Calculated properties

crystal, symmetry, case, theory, remark, result
o-hafnia, Pca21, "Ta_Hf–La_Hf center, charge -3, spin 1/2, about C1 symmetry, nucleus: La with 8 O at 2.23 to 2.57 Å, part of the defect, 3.59 Å from the atom with the most spin", DD-PBE0 on HSE06 geometries, the electron may be partly the host's own, local spin population from Voronoi analysis 0.002 electrons
"SiH(NMe2)3 adsorbed on 4H-SiC(0001), with one H on each top Si atom", -, "coverage 1.02 per nm², intact", r2SCAN+rVV10, -, E_def(surface) 0.00 eV; ΔE_def of the adsorbate 0.01 eV; interaction energy of the deformed adsorbate and surface -0.45 eV; nonlocal dispersion component of E_ads -0.42 eV
"splitting of the silicon–nitrogen bond of SiF2-NH in the SiF2NH(SiH2NH) ring, a molecular model of silicon nitride, through H3O⁺-mediated acid hydrolysis in water", -, "3 further explicit waters, etchant at 1 mol/L, direct path with no adduct", ωB97M-V/SMD//B3LYP-D4, "this method missed its lab check; the change with temperature is unreliable; rough, as its top isn't a saddle; ωB97M-V's Si-N barriers are far below those from measured etch rates", "Gibbs energy of activation at 80 °C taken as the largest increase from the reactants or any preceding minimum 49.5 kJ mol⁻¹; log₁₀(k_TST/s⁻¹) per bond (80 °C, [etchant] = 1 M) 5.5; Gibbs energy of activation at 160 °C taken as the largest increase from the reactants or any preceding minimum 62.7 kJ mol⁻¹; log₁₀(k_TST/s⁻¹) per bond (160 °C, [etchant] = 1 M) 5.4"
amorphous-phase WO3, -, "reaction W-O + NH3 → W-NH2 + H-O of one molecule with one W-O bond, at one 1.94 Å bond picked for a low transition state, with the attacked W bonded to 5 O, and the leaving O to 2 W at an angle of 105° to the bond", r2SCAN+rVV10, "barely checked against measurements; a learned potential made the glass; other bonds change too; its cells are open ones, with large voids; probably about 0.2 eV too low, to judge by coupled cluster on molecules; the search is unsure in glasses with a metal; counted from a lower form of the glass", TS energy (relative to the isolated molecule and bare glass) -0.68 eV
cubic scandia, Ia-3, Ni_i center, DD-RSH-CAM, -, "shortest Ni–O bond length, q = +4 1.92 Å; shortest Ni–O bond length, q = +3 1.92 Å; shortest Ni–O bond length, q = +2 2.07 Å; shortest Ni–O bond length, q = +1 2.11 Å; shortest Ni–O bond length, q = 0 1.88 Å"
tantalum mononitride, P-62m, Ni hopping between interstitial positions, r2SCAN meta-GGA, -, Bader charge of Ni in the lowest-energy configuration -0.49 e; magnetic moment of the nickel atom in the minimum-energy configuration 0 μ_B; relaxation volume in the lowest-energy state 13.1 Å³; shortest Ni-N distance in the lowest-energy state 1.90 Å; shortest Ni-Ta distance in the lowest-energy state 2.14 Å
a 5-atom Mn cluster on bare TiC(100), -, unreacted with the surface, RPBE, the same calculation in r2SCAN+rVV10 missed its lab check, "total energy difference, heaped or upright configuration minus flat-lying configuration -0.13 eV"
gaseous SiH(CF3), -, name: hydrido(trifluoromethyl)silicon, G0W0@ωB97X-D3(BJ)//ωB97X-D3(BJ), -, "ionisation energy of occupied level 7, counted from the highest, degenerate levels grouped 19.9 eV; ionisation energy of occupied level 8, counted from the highest, degenerate levels grouped 20.0 eV"
(001) superlattice composed of the perovskites SrTiO3 and SrZrO3, -, "2 and 2 cation planes in turn, stress-free, space group Pmc21, pseudocubic axes a ≤ b", DFT (PBEsol), not checked against measurements; omits the quantum motion that keeps real SrTiO3 non-polar, average polar displacement of Ti along a 0.136 Å; b component of the average Ti polar displacement 0.136 Å; mean Ti polar displacement ⟨uc⟩ 0.000 Å
amorphous Ga-Zn oxide (Ga:Zn = 1:2), -, "13 O atoms (those within 4 Å of the defect) at an O vacancy holding one H (charge +1; as H on metal; the missing O was bonded to 2 Ga and 1 Zn; nearest metals Zn at 1.9 Å, Ga at 2.0 Å, Ga at 2.4 Å, Zn at 3.2 Å and Ga at 3.3 Å)", r2SCAN meta-GGA, "not checked against measurements; a learned potential made the glass; without the cell's charged background, about 0.2 eV higher per unit of positive charge", average defect-induced change in the initial-state O 1s binding energy of the same atoms 0.12 eV
otherwise hydrogen-saturated 2×1 silicon (001) surface, -, "band of the bend of CH bonded to C and Si (the higher in wavenumber of 2 such; one mode per cell) at the reacting site after the step C2H2(g) → C2H2* (at the two atoms of one dimer (bare Si and bare Si)), 2.4 nm² cell", rev-vdW-DF2, not checked against measurements; the product may have lower forms, infrared intensity per cell for polarization perpendicular to the surface 0.0 km/mol
decomposition of surface-bound CH3CH2I to surface-bound C2H5 and I on Rh(111) with 9.9 coadsorbed CO per nm², -, 1.01 nm² cell, RPBE//rev-vdW-DF2, -, "reverse barrier referenced to the products adsorbed separately 0.78 eV; transition-state destabilization relative to the clean surface, both energies referenced to the gas (positive = less stable) 1.88 eV"
"H-covered Ge(110) surface, apart from the reacting sites", -, "reaction F* + H* → HF(g) (recombinative desorption) at two bonded surface atoms (Ge-F and Ge-H), 1.36 nm² cell", HSE06-D3(BJ)//r2SCAN+rVV10 with a CCSD(T) cluster correction, not checked against measurements, "ΔE_rxn (separated products) 1.71 eV; reaction energy, final state = products on the surface before desorption 1.43 eV; energy of desorption of the gaseous product 0.29 eV"
the reaction AlHF2* → AlF2* + H* on Al-terminated NiAl(100), -, -, rev-vdW-DF2, this method missed its lab check, activation barrier relative to the adsorbed reactant 0.38 eV; TS energy vs. gas-phase reactant -2.13 eV
"one Fe adatom at the A step of Cu(111), the step with a square microfacet", -, -, transition-state theory on PBEsol with r2SCAN+rVV10's prefactor, the same calculation in r2SCAN+rVV10 missed its lab check on barriers, "jump rate per path parallel to the step at its foot, 25 °C 5.2e+06 s⁻¹; jump rate per path parallel to the step at its foot, 100 °C 7.4e+07 s⁻¹; jump rate per path parallel to the step at its foot, 250 °C 1.6e+09 s⁻¹; jump rate per path parallel to the step at its foot, 400 °C 8.4e+09 s⁻¹"
cubic yttria, Ia-3, "N_O–Al_Y center, charge 0, spin 1/2, on the Y site with 6 O at a mean 2.28 Å, about C1 symmetry, nucleus: O with 3 Y at 2.17 to 2.20 Å, 2.83 Å from the atom with the most spin", r2SCAN on HSE06 geometries, in a test radical the isotropic part was over 25% off the all-electron value, ¹⁷O hyperfine coupling (Axx + Ayy + Azz)/3 -15.4 MHz; ¹⁷O anisotropic hfi parameter (A∥ − a)/2 -8.91 MHz
the reactant complex of the gas-phase protolysis WO2(NH2)Cl + NH3 → WO2(NH2)2 + HCl, -, singlet, ωB97M-V//ωB97X-D3(BJ), not checked against measurements, ΔH(298 K) relative to separated reactants -65.7 kJ mol⁻¹
O3 on Ir(111) with 7.8 preadsorbed Cl atoms per nm², -, 1.03 nm² cell, rev-vdW-DF2, "this method missed its lab check on clean surfaces; an adsorbed state may be short-lived; only a state on top of the layer, and a chemisorbed one may have been missed; it may split as it lands; the search may have missed a lower arrangement of the layer", adsorption energy ΔE_ads (exothermic negative) -0.24 eV
the product complex of the gas-phase ligand exchange Mo(C2H5)Cl3 + Zn(C2H5)2 → Mo(C2H5)2Cl2 + Zn(C2H5)Cl, -, triplet, ωB97X-D3(BJ), -, "entropy minus the summed entropies of the isolated reactants, all at 1 bar and 298 K -219.5 J/(mol K); length of the extra molybdenum-carbon bond connecting the two reaction partners 2.43 Å; Mo-C Mayer bond order (extra bond between the reactants) 0.28; length of the extra molybdenum-hydrogen bond connecting the two reaction partners 2.00 Å; Mo-H Mayer bond order (extra bond between the reactants) 0.22; length of the extra chlorine-zinc bond connecting the two reaction partners 2.34 Å"
gaseous SiH3(dmae), -, name: (2-dimethylaminoethoxy)silane, G0W0@ωB97X-D3(BJ)//ωB97X-D3(BJ), -, "ionisation energy of occupied level 1, counted from the highest, degenerate levels grouped 9.1 eV; ionisation energy of occupied level 2, counted from the highest, degenerate levels grouped 10.5 eV; ionisation energy of occupied level 3, counted from the highest, degenerate levels grouped 11.0 eV; ionisation energy of occupied level 4, counted from the highest, degenerate levels grouped 12.0 eV; ionisation energy of occupied level 5, counted from the highest, degenerate levels grouped 12.4 eV; ionisation energy of occupied level 6, counted from the highest, degenerate levels grouped 13.3 eV"
Si-site C near the boundary between SiO2 and polar-face 4H-SiC, -, "0.9 Å into the amorphous SiO2 from interface 2, the C face, (000-1), of 4H-SiC against SiO2, at a site bonded to 1 C + 3 O", TASK, one site in one model; one charge is only metastable; the same calculation in HSE06 missed its lab check, (0/-1) charge transition level above the VBM of 4H-SiC 4.62 eV; (0/-2) charge transition level above the VBM of 4H-SiC 4.06 eV; (-1/-2) charge transition level above the VBM of 4H-SiC 3.50 eV
reaction MoH2Cp2* → MoH2(Cp)* + (Cp)* on Mo(110), -, -, rev-vdW-DF2, this method missed its lab check; it probably has a faster way to split, TS energy vs. gas-phase reactant -4.31 eV
HZO, Pc, "W_Hf–Al_Zr center, polar orthorhombic phase, Hf and Zr in alternate (001) planes, charge +2, spin 1/2, about C1 symmetry, nucleus: W with 7 O at 1.83 to 2.20 Å, part of the defect, 3.27 Å from the atom with the most spin", HSE06 hybrid DFT, transition-metal guests' couplings missed their lab check; the PAW potential made test molecules' isotropic parts too large; the isotropic part lacks core polarization; in a test radical the isotropic part was over 25% off the all-electron value, ¹⁸³W A-tensor principal component with the smallest absolute value -1.32 MHz; ¹⁸³W hyperfine tensor principal value of intermediate magnitude -1.81 MHz; tungsten-183 hyperfine interaction tensor eigenvalue of greatest magnitude -1.95 MHz
α-cristobalite SiO2(101) with 4.9 single silanols per nm², -, "band of the O-H stretch of weakly hydrogen-bonded OH bonded to Si (one mode per cell) at the reacting site after the step O-SiMe3* + GaMe3 → O-GaMe2* + SiMe4 (earlier: SiMe3(NMe2) binds at O-H and loses NMe2 as HNMe2), 1.6 nm² cell", DFT (PBEsol), such values missed their lab check in r2SCAN+rVV10; the product may have lower forms, harmonic frequency 3384 cm-1
Ni at the (20-21)[1-210] symmetric tilt grain boundary in hcp Ru, -, "substituting for Ru, 1.39 solute atoms per nm²", LAK + Landauer transport, the same calculation in r2SCAN missed its lab check on pure metals' clean boundaries; may not be converged, "solute-induced increase in specific grain boundary resistance 0.031 fΩ m²; resistance-area product 0.497 fΩ m²; mean electron reflectance 42.8 %; area-normalised Landauer conductance, G/A 0.8613 ×10¹⁵ S/m²"
perovskite (PbTiO3)_8 containing 6 substitutional Zr at Ti positions, -, "one quasi-random cell, stress-free, space group Cc, pseudocubic axes a ≤ b ≤ c, single domain at 0 K and fixed strain", DFT-LDA, "not checked against measurements; the cell is polar, so this may be a frozen ferroelectric's response", "ΔD/(ε0 ΔE) along b between E = ±1 MV/cm 102; electric-field-induced polarisation at 1 MV/cm along the stiffer of +b and −b 7.18 μC/cm²; volumetric capacitive energy density at 1 MV cm⁻¹ along b, for the field sign giving the smaller induced polarization 3.43 J/cm³; P(1 MV/cm) − P(0) along the softer sense of b 10.68 μC/cm²; energy-storage density W at E = 1 MV/cm (E ∥ b, softer polarity) 5.83 J/cm³"
β-Si3N4(0001) with 6.0 NH2 and 6.0 NH per nm², -, "C atom (in C6H18N3Zr; bonded to 2 H, N and C; one of 2 alike) of the adsorbed product of the step N-Zr(NEtMe)3* + NH3 → N-Zr(NH2)(NEtMe)2* + HNEtMe (earlier: Zr(NEtMe)4 binds at N-H and loses NEtMe as HNEtMe), coverage 0.67 per nm²", HSE06 ΔSCF on r2SCAN+rVV10 geometries, "its lab check passed, but had no case like this; the product may have lower forms", "C 1s binding energy (referenced to the vacuum level of the adsorbate-free surface, calibrated to one measured line) 289.25 eV"
SiCH3 adsorbed on silicon-terminated TaSi2(10-12) after deposition of 11.8 at./nm² of silicon, -, 1.53 nm² cell, rev-vdW-DF2, the surface itself rearranges, net atoms-in-molecules (AIM) charge of the adsorbate 0.20 e; adsorbate-induced work function change -0.40 eV; top harmonic vibrational frequency of the adsorbed species 3026 cm-1
4-layer GaS slab in the AbbA/CaaC/AccA/CaaC stacking order, -, "sites lettered from the bottom, anions in capitals", DFT-LDA, not checked against measurements, interlayer spacing between layers 1 and 2 from the bottom (nearest atomic planes) 3.015 Å; interlayer spacing between layers 2 and 3 from the bottom (nearest atomic planes) 3.058 Å; interlayer spacing between layers 3 and 4 from the bottom (nearest atomic planes) 3.060 Å
"InGaZnO4 (amorphous, low density, 4.75 g/cm³)", -, "O atom (of a hydroxyl; neighbours Ga at 2.04 Å (which has 5 O), In at 2.26 Å (5 O), In at 2.42 Å (6 O); H at 0.976 Å; 0.98 Å from the defect) at interstitial H (charge +1; as a hydroxyl; nearest metals Ga at 2.5 Å, In at 2.8 Å, In at 2.9 Å, In at 3.0 Å and In at 3.0 Å), 1 eV broadening, energy scale calibrated to ZnO's measured peak", r2SCAN with half a core hole, such values missed their lab check; a learned potential made the glass; includes a lasting rearrangement of the glass, O K-edge XANES onset energy at σ = 0.25 Mb 533.94 eV; normalized first moment of the O K-edge XAS spectrum over 528–548 eV 540.21 eV; O K-edge XANES peak energy (peak 1 of 2) 538.1 eV; energy of the 2nd of 2 maxima in the oxygen K-edge X-ray absorption spectrum 545.0 eV
zinc-blende SiGe, F-43m, "F_i–Sn_Ge center, an ordered alloy, charge -1, C3v symmetry, local vibrational mode: the 2nd highest of 3, in a phonon gap", RPBE at r2SCAN's lattice, "its lab check passed, but had no case like this; may depend on the cell's size and k-points", harmonic vibrational frequency 270 cm-1
HfSiO4, I41/amd, "Co on Hf's site, charge -1, spin 2, about C2v symmetry, nucleus: Hf with 8 O at 2.10 to 2.28 Å, 3.49 Å from the atom with the most spin, mean of 2 alike", PBEsol on HSE06 geometries, hardly checked against measurements for such a metal; the isotropic part lacks core polarization, A_iso(¹⁷⁷Hf) -1.13 MHz; dipolar ¹⁷⁷Hf hyperfine coupling constant T (A∥ = a_iso + 2T) -0.10 MHz